GeIBr2 (C2/m, #12) by optB88-vdW -> theoretical smallest direct gap 1.813 eV
Cs2K2GaI5 (C2, #5) by PBEsol -> polycrystalline transverse sound velocity 1.154 km/s, Debye temperature derived from elastic moduli 106.6 K, directionally averaged hole effective mass (harmonic mean) 1.540 m₀
γ-titanium aluminide by BEEF-vdW (remark: without LO-TO splitting) -> maximum zone-center phonon frequency (no LO-TO splitting) 311 1/cm
BeHgZnTe3 (Imm2, #44) by MS0 -> electron band mass 0.10 m₀
MgHg2Zn2Se5 (Imm2, #44) by PET-OMAD-S (machine-learned potential) -> heat of formation -0.58 eV per atom
NaCdP (F-43m, #216) by HSEsol -> electron band mass 0.07 m₀
Hf2Ti2Ru (R-3m, #166) by HISS -> lowest zone-centre optic mode frequency (negative when imaginary) 126.4 1/cm
KLiIn2Se4 (I-4, #82) by r²SCAN -> lowest zone-centre optic mode frequency (negative when imaginary) 52.51 1/cm, orientationally averaged electronic relative permittivity εr,∞ 5.114, orientationally averaged refractive index in the long-wavelength limit 2.261
Ti3Cu4 (I4/mmm, #139), -2% biaxial strain in the (001) plane by r²SCAN (remark: without LO-TO splitting) -> maximum zone-center phonon frequency (no LO-TO splitting) 328 1/cm
orthorhombic bismuth metasilicate (Cmc2_1, #36), +3.6% shear strain between [001] and [010] by HSE06 -> theoretical smallest direct gap 4.013 eV
SrMg2Bi2 (P-3m1) by r²SCAN -> Voigt–Reuss–Hill shear modulus 25.90 GPa, polycrystalline Young's modulus (Hill) 63.06 GPa, elastic stiffness constant C11 74.07 GPa, elastic stiffness constant C12 22.20 GPa, elastic stiffness constant C13 19.14 GPa
In2Ga2BSb5 (I-4m2) by r²SCAN -> calculated density 5.677 g cm⁻³, average nearest-neighbour interatomic distance 2.616 Å, unit-cell edge length a 4.298 Å, unit-cell edge length c 31.31 Å, avg. 1NN shell distance (Sb site) 2.633 Å